First-principles data

compound  system  functional  remark  result
adsorbate-free W (110) facet  surface W atom (bonded to 10 W, and to 2 C and Ru of the adsorbate; 0.1 Å above the adsorbate-free surface's top heavy atom) beside intact adsorbed (2,4-dimethylpentadienyl)(ethylcyclopentadienyl)ruthenium, surface coverage 0.88 nm⁻²  RPBE ΔSCF on r2SCAN+rVV10 geometries  its lab check passed, but had no case like this; partly dissociated, with a bond stretched by over 18%  W 4f7/2 XPS peak position on a Fermi-referenced binding-energy scale calibrated with one measured line 31.36 eV; W 4f7/2 core-level shift with respect to the substrate line -0.03 eV
wurtzite zinc oxide  complex of a zinc monovacancy and an oxygen monovacancy, ground-state configuration in each charge state  HSE06  not checked against measurements  (+1/0) charge transition level above the VBM at -1.5% hydrostatic volume change 0.452 eV; (+1/0) charge transition level above the VBM at +1.5% hydrostatic volume change 0.524 eV; (+1/0) charge transition level above the VBM at -2% biaxial strain in the (001) plane 0.420 eV; (+1/0) charge transition level above the VBM at +2% biaxial strain in the (001) plane 0.554 eV; CTL (+1/0) from the valence band edge at -1% strain, [100] uniaxial loading, most favourable orientation 0.470 eV; CTL (+1/0) from the valence band edge at +1% strain, [100] uniaxial loading, most favourable orientation 0.487 eV
amorphous InGaZnO4 of low density (5.53 g/cm³)  O vacancy holding one H (charge 0; as H on metal; the missing O was bonded to 1 In and 2 Ga; nearest metals Ga at 1.7 Å, In at 2.3 Å, Ga at 2.5 Å, Ga at 3.5 Å and Zn at 3.6 Å)  LAK on r2SCAN geometries  not checked against measurements; a learned potential made the glass; it may ionize in a larger cell; this form is never the stable one in HSE06  square root of the second central moment of the full EPR spectrum due to In, Ga and H hyperfine interactions 345.2 mT; standard deviation σ of the entire In, Ga and H hyperfine pattern in ESR after removing the nucleus with the largest contribution 15.8 mT; spin participation ratio (as a fraction of a cell of about 170 atoms) 0.048
reaction Ru(EtCp)(dmpd)* → Ru(CH3C(CH)CHC(CH2)CH3)(EtCp)* + H* on Ru(0001) precovered with 0.6 (EtCp) per nm²  1.59 nm² cell, dmpd: 2,4-dimethylpentadienyl  r2SCAN+rVV10//rev-vdW-DF2  the same calculation in rev-vdW-DF2 missed its lab check on clean surfaces' barriers; any barrier to entering the layer is left out  saddle-point energy with respect to the gaseous reactant -1.28 eV
e + MoH(CO) → H + Mo(CO)+ + 2e (dissociative ionization, gas phase)  -  ωB97M-V//ωB97X-D3(BJ)  not checked against measurements  0 K thermochemical threshold energy 9.06 eV
Al(SiH₃)⁺ + SiH₃⁻ channel in the electron-impact ion-pair dissociation of gas-phase Al(SiH₃)₂  -  PBE0-D3(BJ)//ωB97X-D3(BJ)  not checked against measurements  0 K thermochemical threshold energy 7.80 eV
a-HfO₂ slab with 6.7 surface OH per nm²  reaction O-H* + HfCl4 → O-HfCl3* + HCl at a full inhibitor layer of hexanethiol (bound by HexSH + OH* → C6H13S* + H2O; 4.2 per nm²), less one molecule per cell,, supercell area of 1.19 nm²  HSE06-D3(BJ)//r2SCAN+rVV10  not checked against measurements; one patch of a glass that a learned potential made  energy change of reaction from isolated reactants to adsorbed products -1.56 eV
single copper adatom on Mo(110) whose surface layer is a quarter Ag  -  r2SCAN+rVV10  the added element's arrangement is assumed  distance to the closest Mo atom at the transition state for the easiest surface hop 2.39 Å; elevation above the unadsorbed surface's outermost atom at the activated state of the easiest hop 1.66 Å; q_Bader at the saddle point of the easiest hop -0.09 e; adatom spin moment magnitude (Hirshfeld) at the lowest-barrier hopping saddle point 0.00 μ_B
Al(SH)⁻ formation by electron attachment to gas-phase AlH(SH) with loss of a neutral hydrogen atom  -  r2SCAN-D4//ωB97X-D3(BJ)  not checked against measurements  0 K thermochemical threshold energy 1.52 eV
amorphous multicomponent oxide with In, Ga and Zn cations in a mole ratio of 10:1:1  O atom (bonded to 3 In; 3.07 Å from the defect) at an O vacancy holding one H (charge +1; as H on metal; the missing O was bonded to 3 In; nearest metals In at 2.1 Å, In at 2.2 Å, In at 2.3 Å, In at 3.5 Å and In at 3.8 Å)  HSE06 on r2SCAN geometries  such values missed their lab check; a learned potential made the glass  C_Q (e²qQ/h) of ¹⁷O 6.60 MHz
single O atom on freestanding 1L h-BN with one V_N defect  the relaxed defect's two sides differ, and one is called the upper  HSE06-D3(BJ) on r2SCAN+rVV10 geometries  r2SCAN+rVV10 missed the one such barrier measured; partly strain, at r2SCAN+rVV10's lattice constant  energy at the translocation transition state referenced to the gas-phase atom -8.96 eV; energy relative to ½ O2 (at the transition state for passing through) -6.28 eV; energy relative to an adatom on the pristine sheet (at the transition state for passing through) -7.56 eV
amorphous Al2O3 with 7.2 OH per nm²  reaction [C5HF6O2]* + MoO2Cl2 → Cl* + [C5HF6O2]MoO2Cl at a full inhibitor layer of hexafluoroacetylacetone (enol) (bound by Hhfac + OH* → C5HO2F6* + H2O; 2.7 per nm²), less one molecule per cell,, 1.11 nm² cell  rev-vdW-DF2//r2SCAN+rVV10  not checked against measurements; one patch of a glass that a learned potential made; the slab has a lower form  ΔE, separated reactants → separated products 1.11 eV
the gas-phase dissociative electron attachment e⁻ + Bi(OMe)2 → Bi(OMe)⁻ + OCH3  -  B2GP-PLYP-D3(BJ)//ωB97X-D3(BJ)  not checked against measurements  0 K thermochemical threshold energy 1.02 eV
pseudomorphic V film on Ni(110)  -  RPBE  the same calculation in r2SCAN+rVV10 missed its lab check on wetting; the program warned about an electronic state  ΔE per atom for adding monolayer 2 from unstrained bulk metal 0.15 eV; ΔE per atom for adding monolayer 3 from unstrained bulk metal 0.13 eV
Cl-covered Ge(001)-2×1  reaction SiH3(g) + Cl* → SiH3Cl(g) (abstraction by a radical) at a surface Ge atom, surface supercell of 2.56 nm²  HSE06-D3(BJ)//r2SCAN+rVV10  r2SCAN+rVV10 missed its lab check on barriers; no saddle was found; the barrier from the intact adsorbed state is unknown  energetic span of the reaction path, desorption included (largest rise from any state to a later one) 0.37 eV
amorphous Y2O3  reaction Y-O + HF → Y-F + H-O of one molecule with one Y-O bond, at one 2.21 Å bond picked as typical, with the attacked Y bonded to 6 O, and the leaving O to 4 Y at angles of 94°, 106° and 132° to the bond  r2SCAN+rVV10  this method missed its lab check on reaction energies; a learned potential made the glass; other bonds change too; the search is unsure in glasses with a metal; the molecule falls apart with no barrier; the attacked bond doesn't fully break  free energy change of the reaction at 25 °C with every gaseous species at 1 bar -0.69 eV; free energy change of the reaction at 400 °C with every gaseous species at 1 bar -0.13 eV; free energy change of the reaction at 900 °C with every gaseous species at 1 bar 0.59 eV